Crystal & Symmetry & System & Functional & Seebeck coefficient (1e+18 cm⁻³ doping, 300 K) [μV K⁻¹] & Seebeck coefficient (1e+19 cm⁻³ doping, 300 K) [μV K⁻¹] & Seebeck coefficient (1e+20 cm⁻³ doping, 300 K) [μV K⁻¹] & Seebeck coefficient (1e+21 cm⁻³ doping, 300 K) [μV K⁻¹] \\
\hline
HoNbO$_4$ & C2/c, #15 & negative charge carriers (e⁻) & r2SCAN+SOC & -662 & -464 & -272 & -119 \\
BaNiC2 & Amm2 & holes & HSE06+SOC & 481 & 288 & 127 & 51 \\